DFT results

compound; system; functional; remark; shortest Zr-Cu distance from the solute [Å]; Bader charge of the Zr solute [e]; Voronoi volume of the Zr solute [Å³]
zirconium at the coincidence interface joining Cu(111) to bcc Ta(110); most favourable solute site, one atom per 0.78 nm² of interface, 14:10 surface-cell matching, twisted by 10.2°, Ta lattice strained 3.1% and -2.7%; r2SCAN; an idealized interface, with no sites tried inside the Ta; 2.60; 1.51; 13.4